Calculated properties

1. GaN, substitutional Tc on the Ga site, net spin 1 μB at charge +1 and 0 μB at charge 0: HSE06 (remark: such values missed their lab check) E(q = +1, R_eq of q = 0) − E(q = +1, R_eq of q = +1) 0.50 eV, Huang–Rhys factor in charge state +1, starting from the geometry of charge state 0 8.2, accepting-mode phonon energy ħΩ for charge state +1, along the +1/0 configuration coordinate 54 meV, E(q = 0, R_eq of q = +1) − E(q = 0, R_eq of q = 0) 0.49 eV, Huang–Rhys factor in charge state 0, starting from the geometry of charge state +1 8.2, accepting-mode phonon energy ħΩ for charge state 0, along the +1/0 configuration coordinate 52 meV
2. monoclinic HfO2 (space group P21/c), interstitial Ir, net spin 0 μB at charge +3 and 1 μB at charge +2: HISS (remark: a lower electronic state was found; an unsure charge correction; such values missed their lab check) E(q = +3, R_eq of q = +2) − E(q = +3, R_eq of q = +3) 2.08 eV, Huang–Rhys factor in charge state +3, starting from the geometry of charge state +2 49, accepting-mode phonon energy ħΩ for charge state +3, along the +3/+2 configuration coordinate 39 meV, E(q = +2, R_eq of q = +3) − E(q = +2, R_eq of q = +2) 2.79 eV, Huang–Rhys factor in charge state +2, starting from the geometry of charge state +3 69, accepting-mode phonon energy ħΩ for charge state +2, along the +3/+2 configuration coordinate 38 meV
3. 4H-SiC (space group P63mc), vacancy of C, on the quasi-cubic site of C, net spin 1 μB at charge -1 and 0 μB at charge -2: DD-r2SCAN (remark: one charge is never the lowest (negative U); this level is far from its measurements; such values missed their lab check) E(q = -1, R_eq of q = -2) − E(q = -1, R_eq of q = -1) 0.62 eV, Huang–Rhys factor in charge state -1, starting from the geometry of charge state -2 21, accepting-mode phonon energy ħΩ for charge state -1, along the -1/-2 configuration coordinate 27 meV, E(q = -2, R_eq of q = -1) − E(q = -2, R_eq of q = -2) 0.76 eV, Huang–Rhys factor in charge state -2, starting from the geometry of charge state -1 18, accepting-mode phonon energy ħΩ for charge state -2, along the -1/-2 configuration coordinate 38 meV
4. Si, Au_{Si}-F_{i} pair, total magnetic moment 0 μB for q = +2 and 1 μB for q = +1: DD-r2SCAN (remark: it has rearranged away from the named sites; such values missed their lab check) E(q = +2, R_eq of q = +1) − E(q = +2, R_eq of q = +2) 0.10 eV, Huang–Rhys factor in charge state +2, starting from the geometry of charge state +1 8.0, accepting-mode phonon energy ħΩ for charge state +2, along the +2/+1 configuration coordinate 13 meV, E(q = +1, R_eq of q = +2) − E(q = +1, R_eq of q = +1) 0.09 eV, Huang–Rhys factor in charge state +1, starting from the geometry of charge state +2 8.0, accepting-mode phonon energy ħΩ for charge state +1, along the +2/+1 configuration coordinate 12 meV
5. β-Si3N4 (space group P63/m, No. 176), Os_{Si} center, M_tot = 1 μ_B at q = -1, M_tot = 0 μ_B at q = -2, metastable state at q = -1: HSE06 (remark: one charge is never the lowest (negative U); the spin is unsure; such values missed their lab check) E(q = -1, R_eq of q = -2) − E(q = -1, R_eq of q = -1) 0.76 eV, Huang–Rhys factor in charge state -1, starting from the geometry of charge state -2 20, accepting-mode phonon energy ħΩ for charge state -1, along the -1/-2 configuration coordinate 29 meV, E(q = -2, R_eq of q = -1) − E(q = -2, R_eq of q = -2) 0.81 eV, Huang–Rhys factor in charge state -2, starting from the geometry of charge state -1 22, accepting-mode phonon energy ħΩ for charge state -2, along the -1/-2 configuration coordinate 30 meV
6. quartz (SiO2) (space group P3221, No. 154), N_{O} center, total magnetic moment 1 μB for q = 0 and 0 μB for q = -1: HSE06 (remark: such values missed their lab check) E(q = 0, R_eq of q = -1) − E(q = 0, R_eq of q = 0) 1.30 eV, Huang–Rhys factor in charge state 0, starting from the geometry of charge state -1 21, accepting-mode phonon energy ħΩ for charge state 0, along the 0/-1 configuration coordinate 52 meV, E(q = -1, R_eq of q = 0) − E(q = -1, R_eq of q = -1) 1.35 eV, Huang–Rhys factor in charge state -1, starting from the geometry of charge state 0 21, accepting-mode phonon energy ħΩ for charge state -1, along the 0/-1 configuration coordinate 57 meV
7. InGaZnO4 (space group P2/m), S on O's site, with its cations ordered, on the O site with 1 Ga + 3 In neighbours at a mean 2.15 Å, net spin 0 μB at charge +6 and 1 μB at charge +5, in a metastable form at charge +6: DD-r2SCAN (remark: it has rearranged away from the named sites; the same atoms are lower as another defect; one charge is never the lowest (negative U); an unsure charge correction; from an extrapolated curve; such values missed their lab check) E(q = +5, R_eq of q = +6) − E(q = +5, R_eq of q = +5) 1.88 eV, Huang–Rhys factor in charge state +5, starting from the geometry of charge state +6 66
8. α-Al2O3, P_{O} center, total magnetic moment 0 μB for q = +7 and 1 μB for q = +6: HISS (remark: it has rearranged away from the named sites; one charge is never the lowest (negative U); the same atoms are lower as another defect; an unsure charge correction; such values missed their lab check) E(q = +7, R_eq of q = +6) − E(q = +7, R_eq of q = +7) 1.97 eV, Huang–Rhys factor in charge state +7, starting from the geometry of charge state +6 35, accepting-mode phonon energy ħΩ for charge state +7, along the +7/+6 configuration coordinate 50 meV, E(q = +6, R_eq of q = +7) − E(q = +6, R_eq of q = +6) 1.76 eV, Huang–Rhys factor in charge state +6, starting from the geometry of charge state +7 33, accepting-mode phonon energy ħΩ for charge state +6, along the +7/+6 configuration coordinate 46 meV